According to DLPNO-CCSD(T)/CBS//B3LYP-D4 plus ωB97M-V/SMD solvation with no outer waters, the aqueous complexation reaction [Al(H$_{2}$O)$_{6}$]3+ + NH$_{2}$OH = [Al(NH$_{2}$OH)(H$_{2}$O)$_{5}$]3+ + H$_{2}$O (ligand, in any protonation state: hydroxylamine) (remark: the same calculation in ωB97M-V/SMD missed its lab check; the method's mean absolute error on like measurements is 9.5 log units) has a log stability constant (log₁₀ K) at 25 °C of 4.8. According to HISS, the C_Si–H complex near the interface between SiO$_{2}$ and the polar faces of 4H-SiC (0.8 Å into the 4H-SiC from interface 1, the Si face, (0001), of 4H-SiC against SiO2) (remark: one site in one model; includes a wider rearrangement of the stack; its depth differs with its charge; the passivant doesn't stay bonded at the defect; not checked against measurements) has an E$_{b}$(H) at constant q = +1 (vs. free H atom, E$_{b}$ > 0 means bound) of 3.85 eV. At the LAK + Boltzmann transport with a constant mean free path level, CsCl-type RhSc (r2SCAN structure) (remark: not checked against measurements) shows an orbital MR (B ⊥ I, Bλ = 100 T nm, three-axis average) of 2.8 %, an orbital MR (B ⊥ I, Bλ = 1000 T nm, three-axis average) of 63 %, an orbital contribution to the longitudinal magnetoresistance at Bλ = 100 T nm, averaged over x, y and z of 0.29 % and an orbital contribution to the longitudinal magnetoresistance at Bλ = 1000 T nm, averaged over x, y and z of 2.5 %. According to ωB97M-V//ωB97X-D3(BJ), gaseous InCl2(dmae) (name: dichloro(2-dimethylaminoethoxo)indium) (remark: not checked against measurements) has a vertical ionization potential of 9.53 eV, an adiabatic IP (cation undergoes rearrangement) of 8.61 eV, an adiabatic electron affinity (AEA) of 1.22 eV and a vertical photodetachment energy of the anion of 2.45 eV. According to transition-state theory on rev-vdW-DF2//r²SCAN+rVV10, bis(cyclopentadienyl)cobalt adsorbed on a full inhibitor layer of acetic acid (bound by AcOH + OH* → C2H3O2* + H2O; 0.7 per nm²) on methylated amorphous SiO2 (a model of SiOCH), with 2.8 Si-CH3 and 1.4 OH per nm² (1.45 nm² cell) (remark: not checked against measurements; one patch of a glass that a learned potential made; the slab may have a lower form; with estimated vibrations) has an Arrhenius desorption activation energy of the intact molecule at 250 °C of 0.43 eV, a log10[k$_{des}$,mol (s⁻¹)] at 150 °C of 11.0, a log10[k$_{des}$,mol (s⁻¹)] at 250 °C of 12.0 and a log10[k$_{des}$,mol (s⁻¹)] at 350 °C of 12.7. According to r2SCAN, an H atom (neighbours Zn at 1.82 Å (which has 3 O), Zn at 1.98 Å (4 O); nearest O at 2.49 and 2.70 Å) with the most spin in its sphere at an O vacancy holding two H (charge +1; as two H on metals; the missing O was bonded to 1 In and 3 Zn; nearest metals Zn at 2.0 Å, Zn at 2.1 Å, In at 2.2 Å, Zn at 2.8 Å and Zn at 3.3 Å) in amorphous In-Ga-Zn-O (In:Ga:Zn = 3:1:1) (remark: a learned potential made the glass; the structure isn't a minimum in HSE06; this form is never the stable one in HSE06) has a s-projected atomic spin population (PAW sphere) of 0.152 electrons. According to HSE06 on r²SCAN+rVV10 geometries, rutile TiO2 ((101) film at +0.5% biaxial strain, space group P1) (remark: not checked against measurements; its symmetry isn't settled) has a calculated band-gap energy of 3.40 eV. According to r2SCAN, O vacancy near the amorphous Al$_{2}$O$_{3}$/amorphous SiO$_{2}$ interface (2.1 Å into the amorphous Al2O3 from interface 1, at a site bonded to 3 Al) (remark: one site in one model; a metastable level in HSE06; the same calculation in HSE06 missed its lab check) has a (+1/0) charge transition level above the VBM of amorphous Al$_{2}$O$_{3}$ of 2.51 eV. According to r²SCAN+rVV10, the etch step (*Si)(*SiH)2SiF + HF(g) → (*SiH)2SiF2 + *SiH (HF breaking the Si-Si back bond) on Si(110), with one H on each top Si atom (1.25 nm² cell) has an out-of-plane dipole change per cell at the transition state (relative to the surface before reaction, positive outwards) of -0.09 e Å, a Hirshfeld atomic charge q(F) of the reacting atom at the TS of -0.06 e, a Hirshfeld atomic charge q(H) of the reacting atom at the TS of 0.10 e and a change in surface-normal dipole per cell with products adsorbed vs. the pre-reaction surface (outward positive) of -0.15 e Å. According to ωB97M-V/SMD//B3LYP-D4 with 12 explicit outer waters and a learned potential's vibrations, the aqueous conversion of [Sn(NH3)3(H2O)2]²⁺ (square pyramidal, singlet) to [Sn(NH3)3(H2O)]²⁺ (seesaw, singlet) (balanced by liquid water) (remark: not checked against measurements; unsure by about 10 kJ/mol) has a standard ΔG at 25 °C of 11.0 kJ/mol. According to r2SCAN, InGaZnO$_{4}$ (space group R3m) with 6.25% Ti substitution on the In sublattice (7.7×10²⁰ cm⁻³) (crystal with Ga and Zn in separate layers, periodic array of neutral dopants, at the undoped r2SCAN lattice, no spin-orbit coupling) (remark: the same calculation in HSE06 missed its lab check) has a calculated ΔE$_{g}$ on doping (host-like band edges) of 0.017 eV. According to LAK on r²SCAN geometries, a Ga atom (neighbours O at 1.85, 1.92, 1.93 and 2.03 Å; H at 1.67 Å; nearest metal Zn at 2.84 Å; 1.67 Å from the defect) at interstitial H (charge -1; as H on metal; nearest metals Ga at 1.7 Å, Zn at 1.7 Å, Ga at 2.5 Å, Zn at 2.7 Å and Ga at 3.0 Å) in amorphous In-Ga-Zn-O (In:Ga:Zn = 1:2:1) (remark: such values missed their lab check; a learned potential made the glass; usually not the lowest form at this charge; includes a lasting rearrangement of the glass) has a ⁷¹Ga quadrupolar coupling constant C_Q of -9.6 MHz and an electric field gradient asymmetry parameter of 0.13. At the transition-state theory with Eckart tunneling on PW6B95-D3(BJ)//ωB97X-D3(BJ) level, the ligand redistribution GeH$_{4}$(g) + SiH$_{2}$Cl$_{2}$(g) → GeH$_{3}$Cl(g) + SiH$_{3}$Cl(g) (remark: not checked against measurements) shows a log₁₀ of the second-order rate constant (cm³ molecule⁻¹ s⁻¹) in the infinite-pressure limit at 100 °C of -37.5, a log₁₀ of the second-order rate constant (cm³ molecule⁻¹ s⁻¹) in the infinite-pressure limit at 200 °C of -32.2, a log₁₀ of the second-order rate constant (cm³ molecule⁻¹ s⁻¹) in the infinite-pressure limit at 300 °C of -28.7 and a log₁₀ of the second-order rate constant (cm³ molecule⁻¹ s⁻¹) in the infinite-pressure limit at 400 °C of -26.2. According to HSE06, interstitial Mo in monoclinic HfO2 in P21/c (charge +2, spin 1, about Ci symmetry, nucleus: Hf with 7 O at 2.05 to 2.30 Å and 1 Mo at 2.56 Å, 2.56 Å from the atom with the most spin, mean of 2 alike) (remark: hardly checked against measurements for such a metal; the ground state is unsure; the isotropic part lacks core polarization) has a ¹⁷⁷Hf principal hyperfine coupling constant (smallest in magnitude) of -2.97 MHz, a hafnium-177 hyperfine interaction tensor eigenvalue with the middle absolute value of -3.06 MHz and a principal component of A(¹⁷⁷Hf) with the largest absolute value of -3.51 MHz. According to RPBE at r²SCAN's lattice, sulfur substituting for oxygen adjacent to the hydrogen interstitial in wurtzite zinc oxide in #186 (charge +1, Cs symmetry, local vibrational mode: the 3rd highest of 4 found about its light atoms, a bend or wag of H across its bond to O) (remark: further local modes may be missing) has a harmonic wavenumber of 752 cm⁻¹. At the RPBE+D4 level, Ru self-diffusion along the coincidence interface of Ru(0001) with two sheets of graphene (matched at 13:16 surface cells, rotated by 13.9°, graphene strained by -1% and -1%) (remark: the same calculation in r2SCAN missed its lab check; an idealized interface; its dispersion energy is unsure; not relaxed in its magnetic state) shows an E$_{m}$ of the Ru vacancy along [2$\bar{1}$$\bar{1}$0] of 1.90 eV and an E$_{m}$ of the Ru vacancy along [01$\bar{1}$0] of 1.90 eV. According to ωB97M-V//PBE0-D3(BJ), the gas-phase reaction Zn(C2H5)Br → ZnBr + C2H5 (remark: not checked against measurements) has a ΔH$_{rxn}$ at 298 K of 283.2 kJ/mol. At the LDA level, Si-doped wurtzite Al$_{0.75}$Sc$_{0.25}$N with Si on 6.25% of cation sites and charge-compensating vacancies on 2.08% of cation sites (stress-free, one quasi-random Al32Sc12Si3N48 cell, single domain) (remark: the same calculation in r2SCAN+rVV10 missed its lab check) shows a piezoelectric tensor component d$_{33}$ of 18.0 pm/V, a piezoelectric tensor component d$_{31}$ of -6.1 pm/V, a piezoelectric tensor component d$_{15}$ of -3.1 pm/V and an effective thin-film piezoelectric constant d33,f, clamped in plane, along c of 11.12 pm/V. At the ωB97M-V//ωB97X-D3(BJ) level, the gas-phase dissociation ReI5⁺ (rearranged) → ReI4⁺ + I (remark: not checked against measurements; a ground state's spin is unsure) shows a reaction energy for dissociation at 0 K of 0.52 eV. At the B3LYP-D4/C-PCM with 12 explicit outer waters level, aqueous [In(C6H5N3)(H2O)5]³⁺ (octahedral, singlet, ligand bound by 1 ring N, protonated at ring N; ligand, in any protonation state: benzotriazole) shows a ⟨r(In–N_ring)⟩ of 2.231 Å, a mean In–O(water) bond distance of 2.209 Å, a n$_{HB}$ donated to outer-shell waters of 11 and a number of H-bonds accepted by the solute from the outer waters of 3. According to r²SCAN+rVV10//rev-vdW-DF2, the reaction AlH2(iPr-amd)* → AlH2* + iPr-amd* on Cu(111) (iPr-amd: N,N'-diisopropylacetamidinate) (remark: the same calculation in rev-vdW-DF2 missed its lab check; only an estimate, as no saddle converged) has an intrinsic activation energy of the surface step, from the adsorbed reactant of 1.82 eV and a TS energy vs. gas-phase reactant of -0.46 eV. At the HSE06 on r²SCAN+rVV10 geometries level, wurtzite AlN with Ga on 66.7% of the cation sites (stress-free, one quasi-random Ga32Al16N48 cell, lowest unconstrained path found for polarization reversal in 48 formula units) shows a calculated band-gap energy (at the transition state) of 3.73 eV. According to optB88-vdW//rev-vdW-DF2, SiHCl$_{2}$ on Ni(111) (remark: the same calculation in rev-vdW-DF2 missed its lab check; some starts fell apart, so it may be short-lived) has a formation energy E$_{f}$ with respect to gaseous HCl, SiH$_{4}$ and H$_{2}$ of -2.95 eV. According to HSE06 on r²SCAN geometries, an O atom (neighbours Zn at 1.90 Å (which has 3 O), Zn at 2.00 Å (4 O), In at 2.17 Å (5 O); 2.03 Å from the defect) at an O vacancy (charge +2; the missing O was bonded to 1 In and 3 Zn; nearest metals Zn at 2.2 Å, In at 2.2 Å, Zn at 2.4 Å, Zn at 2.5 Å and Zn at 3.3 Å) in InGaZnO$_{4}$ (amorphous) (remark: such values missed their lab check; a learned potential made the glass) has a C_Q (e²qQ/h) of ¹⁷O of 2.48 MHz and an electric field gradient asymmetry parameter of 0.77.